DFT results

We ran DFT-r2SCAN on orthorhombic YScRh (Pnma, No. 62) and found that its energy of formation is -0.72 eV per atom.
When cubic NbCoRuZn (F-43m, No. 216) is calculated with DFT-r2SCAN, the energy of formation is -0.23 eV per atom.
We ran DFT-r2SCAN on LaMg5Sn2 (Immm) and found that its energy of formation is -0.30 eV per atom.
We ran r2SCAN+rVV10 on tetragonal Cs3OsCl7 (P4/mbm, No. 127) and found that its energy of formation is -1.66 eV per atom.
We ran DFT-r2SCAN on MgCu2-type ZrV2 and found that its energy of formation is 0.06 eV per atom.
When orthorhombic RhGaGe (Ima2, No. 46) is calculated with DFT-r2SCAN, the energy of formation is -0.36 eV per atom.
When Rb2Cd2Be3F12 (P213) is calculated with DFT-r2SCAN, the energy of formation is -3.12 eV per atom.
We ran DFT-r2SCAN on tetragonal Sr2Rh3CuGa4 (P-4m2, No. 115) and found that its energy of formation is -0.60 eV per atom.